Calculated properties

Task: estimate the PBEsol + Boltzmann transport with a constant mean free path result for orthorhombic CuBi intermetallic (No. 51) (r2SCAN-relaxed structure, b < a < c) (remark: not checked against measurements; without dispersion, so weakly bound layers or chains may lie too far apart).
Answer: [ρ(B) − ρ(0)]/ρ(0) (orbital, B ⊥ J, mean of three axes, Bλ = 100 T nm) 3.9 %, [ρ(B) − ρ(0)]/ρ(0) (orbital, B ⊥ J, mean of three axes, Bλ = 1000 T nm) 73 %, orbital contribution to the longitudinal magnetoresistance at Bλ = 100 T nm, averaged over x, y and z 1.6 % and orbital contribution to the longitudinal magnetoresistance at Bλ = 1000 T nm, averaged over x, y and z 21 %

Task: estimate the HSE06 ΔSCF on r2SCAN+rVV10 geometries result for a C atom (bonded to H, 2 C and Ru; one of 4 alike) of intact adsorbed tricarbonyl(1,3-cyclohexadiene)ruthenium on HfO2(-111) (monoclinic, hydroxylated, 2.3 terminal OH nm⁻² + 2.3 bridging OH nm⁻²) (0.76 nm⁻² coverage) (remark: not checked against measurements).
Answer: core-level C 1s binding-energy shift (relative to C bonded to H, 2 C and Ru in gaseous Ru(chd)(CO)3, 1.43, 1.51 and 2.22 Å from its heavy neighbours) -0.19 eV

Task: estimate the r²SCAN result for an O atom (bonded to 1 In and 2 Ga; to 2 In and 2 Ga without the defect; 2.62 Å from the defect) at an O vacancy (charge 0; the missing O was bonded to 1 In and 2 Ga; nearest metals Ga at 1.5 Å, In at 1.9 Å, Ga at 2.4 Å, Ga at 2.7 Å and Ga at 3.5 Å) in amorphous oxide of In and Ga in the atomic ratio 3:1 (remark: not checked against measurements; a learned potential made the glass; with the core hole its sign may differ).
Answer: initial-state O 1s core-level binding energy shift relative to the O average in the defect-free film 0.74 eV and ΔEB(O 1s, initial state) with respect to the same site in the defect-free cell 0.27 eV

Task: estimate the r²SCAN result for an O atom (bonded to 2 In and 1 Ga; 2.90 Å from the defect) at interstitial H (charge -1; as H on metal; nearest metals In at 1.8 Å, In at 2.0 Å, Ga at 3.0 Å, Ga at 3.0 Å and In at 3.1 Å) in glassy InGaZnO4 (remark: not checked against measurements; a learned potential made the glass; usually not the lowest form at this charge; includes a lasting rearrangement of the glass; without the cell's charged background, about 0.2 eV higher per unit of positive charge; with the core hole its sign may differ).
Answer: initial-state O 1s core-level binding energy shift relative to the O average in the defect-free film -0.41 eV and ΔEB(O 1s, initial state) with respect to the same site in the defect-free cell 0.09 eV

Task: estimate the B3LYP-D4/C-PCM with 12 explicit outer waters result for [MoO(NH2OH)(OH)3] dissolved in water (square pyramidal, doublet, ligand bound by 1 O on N, protonated at amine N; ligand, in any protonation state: hydroxylamine).
Answer: mean bond length from Mo to the ligand's O on N 2.020 Å, Mo–oxo bond length (avg.) 1.692 Å, mean Mo–O(hydroxo) distance 1.976 Å, number of hydrogen bonds donated to outer-sphere water molecules 5 and number of HOH···solute hydrogen bonds from the outer waters 5

Task: estimate the HSE06 result for a-HfO2/a-In3GaZn2O8 interface with a nearby oxygen vacancy (within non-crystalline HfO2, 0.0 Å from interface no. 2) (remark: one site in one model; shallow levels aren't counted; includes a wider rearrangement of the stack; a lower structure may be missing).
Answer: equilibrium charge state over the entire bandgap of amorphous In3GaZn2O8 2 e

Task: estimate the HSE06 result for O-site N in amorphous In-Zn mixed oxide ([In]:[Zn] = 2:1) (at an O site with original In–O bond lengths of 2.09, 2.09 and 2.12 Å, EF at the CBM, referenced to ½N2 and ½O2) (remark: a learned potential made the glass; not checked against measurements, and a related check on crystals missed; one site in one model; includes a lasting rearrangement of the glass).
Answer: E_f (q = -1) 4.48 eV

Task: estimate the LDA on r2SCAN+rVV10 geometries result for (0001)-oriented wurtzite Al0.67Sc0.33N between short-circuited titanium-terminated TiN(111) electrodes (8 cation planes thick, ordered alloy with zigzag chains of the rarer cation, rock-salt TiN strained to fit the film, abrupt single-domain model, with 1 N added for each outermost cation at its top interface, polarized away from the top interface) (remark: not checked against measurements; the electrode is strained by up to 5.6%; an electrode reconstructed).
Answer: out-of-plane electric field E_film (negative if opposed to the polarization P) -2.8 MV/cm

Q: What does r²SCAN give for a Ga atom (bonded to 4 O; 3.28 Å from the defect) at interstitial H (charge -1; as H on metal; nearest metals Ga at 1.6 Å, In at 2.1 Å, Ga at 2.9 Å, Ga at 3.3 Å and Ga at 3.7 Å) in amorphous In-Ga-Zn oxide (In:Ga:Zn = 2:1:1) (remark: not checked against measurements; a learned potential made the glass; usually not the lowest form at this charge; includes a lasting rearrangement of the glass; without the cell's charged background, about 0.2 eV higher per unit of positive charge; with the core hole its sign may differ)?
A: The initial-state Ga 1s core-level binding energy shift relative to the Ga average in the defect-free film is -0.14 eV and the ΔEB(Ga 1s, initial state) with respect to the same site in the defect-free cell is -0.03 eV.

Q: What does r2SCAN+rVV10 give for a shorted capacitor of wurtzite Al0.67Sc0.33N (0001) between Ru(0001) electrodes (6 cation planes thick, ordered alloy with zigzag chains of the rarer cation, hcp Ru strained to fit the film, abrupt single-domain model) (remark: the same calculation in HSE06 missed its lab check; the film is so thin that its interfaces distort its middle)?
A: The electron barrier Φe at the interface with negative bound polarization charge is 1.28 eV, the n-type Schottky barrier with polarisation pointing towards the interface is 1.78 eV, the Schottky barrier for holes ΦBp (P away from the contact) is 1.96 eV and the hole injection barrier at the electrode to which the polarization points is 1.46 eV.

Q: What does DD-PBE0 on HSE06 geometries give for Al on Si's site next to a vacancy of O in α-quartz SiO2 (P3221) (charge 0, spin 1/2, about C1 symmetry) (remark: this charge is never the stable one)?
A: The total net spin on aluminum atoms is 0.16 electrons, the total net spin on oxygen atoms is 0.26 electrons and the total net spin on silicon atoms is 0.59 electrons.

Task: estimate the RPBE result for a nitrogen interstitial defect (N(i)) in tetragonal WSi2 (tungsten silicide) (No. 139) (remark: not checked against measurements).
Answer: relative formation energy of N (most stable site = 0) under extreme W-rich conditions, at which a native defect forms at no energy cost 1.15 eV, relative formation energy of N (most stable site = 0) under extreme Si-rich conditions, at which a native defect forms at no energy cost 2.14 eV and relative formation energy of N (most stable site = 0) at chemical potentials midway between the two limits 0.00 eV